Calculated properties

[DFT-HSE06] Cd6ZnS7 in F222, #22: calculated maximum bandgap in the neighbourhood of the Fermi energy = 2.191 eV, calculated HOMO-LUMO energy gap ΔEHL = 2.191 eV
[WC] rock-salt argentous fluoride: calculated bandgap energy = 0.00 eV [expt.: band gap 2.8 eV]
[DFT-PBEsol] ordered Hf0.5Ti1.5NbC3 in C2/m, #12, neutral C vacancy defect (site 2 of 2), 36-atom host supercell, chemical potentials taken from the elemental phases: formation energy E_f = 0.58 eV
[DFT-r2SCAN] Y6GaSn2 in P-62m, #189: calculated bandgap energy = 0.00 eV
[PET-OMAD-S (machine-learned potential)] SrMgAgSn2 in I-4m2, (100) surface, 6.9 Å film: specific surface energy = 0.76 J/m²
[rVV10] Zr2NbSe6 in C2/m, #12 (remark: without LO-TO splitting): highest-frequency Γ mode without LO–TO splitting = 252 cm^-1
[SevenNet-l3i5 (machine-learned potential)] KLaSiSe4 in P21, #4, neutral Se vacancy defect (site 2 of 4), 28-atom host supercell, chemical potentials taken from the elemental phases: formation energy E_f = 2.07 eV
[vdW-DF-cx] Co2Pt2NiAl in C2/m, (010) surface, 5.5 Å film: E_vac − EF = 4.87 eV
[DFT-r2SCAN] Sc4Ga2CN in P-3m1, neutral H interstitial, 32-atom cell: max. displacement of host atoms = 0.620 Å
[DFT-r2SCAN] zirconium(IV) pyrophosphate in Pnnm, #58, (001) surface plane, slab thickness = 10.9 Å: average nearest-neighbor distance = 1.567 Å, slab thickness between the outermost nuclei = 11.07 Å, minimum atomic pair distance r_min = 1.449 Å
[DFT-HSE06] Ba2IrPt3Ge4 in P-4m2: density of states within about 0.4 eV of the Fermi energy = 0.443 states/eV per atom
[DFT-r2SCAN] TaMo15 in Pm-3m, #221, neutral Mo vacancy defect (site 3 of 4), supercell of 32 atoms: avg. 1NN radial relaxation around the defect (+ outward, − inward) = -0.008 Å, max. displacement of host atoms = 0.032 Å
[PET-MAD-S 1.6 (machine-learned potential)] ordered In3Ga6As1.5Sb6.5Bi in P31m, #157, intermediate pair: E_int of the pair (< 0 for attraction) = -0.039 eV
[HISS] RuRh2 in I4/mmm, (001) surface, 11.3 Å film: calculated bandgap energy = 0.00 eV
[DFT-HSE06] TlCdSb in Pnma, neutral Cd interstitial, 24-atom cell, from the pure elements (remark: doubtful: it includes the strain energy of another functional's geometry): formation energy E_f = 1.75 eV
[DFT-HSE06] Sc5Al3Ir4Co2Ni2 in Pm, #6: net spin moment = 0.13 μB/atom
[DFT-PBEsol] LN-type zinc tin trioxide, Bi atom occupying a Zn lattice site, 1 of 8 replaced: substitution energy = 2.35 eV
[r2SCAN+D3(BJ)] SbAt3 in R-3, #148, ultrathin sheet, 3 layers thick: conduction band minimum below the vacuum level = 3.96 eV
[HISS] Y4N2S2Se in C2/m, #12, (010) surface plane, slab thickness = 3.8 Å (remark: doubtful: it includes the strain energy of another functional's geometry): specific surface energy = 0.91 J/m²
[DFT-HSE06] LaV2Si2C in P4/mmm, #123, Pb atom occupying a Si lattice site, 1 of 8 replaced: density of states within about 0.4 eV of the Fermi energy = 0.394 states/eV per atom
[DFT (LDA)] Ti6In2O in P-3m1, (10-10) surface, 15.2 Å film: E_vac − EF = 4.32 eV
[PBEsol+DMFT] MgMnSn4 in Fmmm: largest lasting magnetic moment of any d shell in the paramagnetic regime = 1.396 μ_B, largest instantaneous d-shell magnetic moment = 2.408 μ_B
[r2SCAN+D3(BJ)-ATM+SOC] Ba2PN3 in P-1, #2, (001) surface plane, slab thickness = 12.5 Å (remark: doubtful: it includes the strain energy of another functional's geometry): specific surface energy = 0.99 J/m²
[DFT-r2SCAN] VMo4 in R-3m, (0001) surface, 8.9 Å film: specific surface energy = 3.30 J/m²
[optB86b-vdW] NiAlS2 in I-42d, #122 (remark: doubtful: it includes the strain energy of another functional's geometry): formation energy per atom = -0.83 eV per atom
[DFT-HSE06] Sr4SbP2 in I-42d, In substituting for Sb, 1 in 4: density of states within about 0.4 eV of the Fermi energy = 0.117 states/eV per atom
[DFT (LDA)] Ca2VO3 in Immm, #71, neutral vanadium on the Ca site, 36-atom host supercell, chemical potentials taken from the elemental phases (remark: doubtful: it includes the strain energy of another functional's geometry): formation energy E_f = 3.52 eV
[DFT-HSE06] CrSeI in P21/m, #11, ultrathin sheet, 2 layers thick: IP = 5.85 eV
[SevenNet-l3i5 (machine-learned potential)] BaGeO3 in P212121: volume = 17.8 Å3/atom
[DFT-r2SCAN] Ag4Cd2SnPbTe8 in Amm2: mixing enthalpy with respect to I-42m Ag2CdSnTe4 and I-42m Ag2CdPbTe4 = 1.003 meV atom⁻¹
[DFT-PBEsol] MoRh4 in I4/m, #87: volume = 13.8 Å3/atom
[DFT-PBEsol] rock-salt YSe in Fm-3m, (001) surface, 8.5 Å film: specific surface energy = 0.52 J/m²